Crystal & Symmetry & Case & Method & Remark & Result \\
\hline
wurtzite AlN & - & Re incorporated on the Al sublattice (ReAl), μ$_{tot}$(q = +2) = 2 μB, μ$_{tot}$(q = +1) = 1 μB & HISS & such values missed their lab check & PL FWHM (0 K, electron capture, initial charge +2) 0.47 eV; emission linewidth at 0 K for hole capture by the +1 charge state 0.47 eV \\
3C-SiC & F$\bar{4}$3m & Ir incorporated on the Si sublattice (IrSi), μ$_{tot}$(q = +1) = 0 μB, μ$_{tot}$(q = 0) = 1 μB & HISS & such values missed their lab check & emission linewidth at 0 K for hole capture by the 0 charge state 0.38 eV \\